{"compound": "Cs2CuO3", "space_group": "Cmcm", "method": "DFT (r2SCAN)", "K_0 [GPa]": 33}
{"compound": "Y6Co13Cu5", "space_group": "R-3m", "system": "double counting: fixed, bands: r2scan, kelvin: 600", "method": "r2SCAN+DMFT at 600 K with a fixed double counting, paramagnetic", "E_g (DMFT, paramagnetic) [eV]": 0.0, "max. long-lived local moment m_z (DMFT, PM phase) [μB]": 0.56, "largest DMFT instantaneous local moment m_inst along the spin quantisation axis [μB]": 1.48}
{"compound": "SiO2", "space_group": "Pnma", "method": "DFT (r2SCAN)", "mass per unit volume [g/cm^3]": 3.96, "energy relative to competing phases [meV atom⁻¹]": 215, "atomisation energy per atom [eV/atom]": 6.26, "measured": "SiO2 (amorphous, fused quartz glass): density 2.2 g/cm³ (293 K); SiO2 (α-quartz, P3121): cohesive energy 1857 kJ/mol (298 K, atomisation enthalpy at 25 °C)"}
{"compound": "Mn2Ti3N5", "space_group": "P4/mmm", "method": "DFT (r2SCAN)", "ΔE_f [eV/atom]": -1.40}